DFT results

Formula	Symmetry	Case	Theory	Result	measured
CaPS2Br	C2/m	-	HSE06+D3(BJ)	theoretical lowest direct band-gap energy E_dir 1.259 eV	-
rutile tin(IV) oxide	P42/mnm	under biaxial strain of +0.75% in the (100) plane	HSE06	theoretical lowest direct band-gap energy E_dir 2.836 eV; energy relative to the unstrained structure 1.272 meV atom⁻¹; half-trace of the in-plane stress tensor (compression negative) 2.248 GPa	unstrained SnO2 (rutile, P42/mnm): band gap = 3.5 eV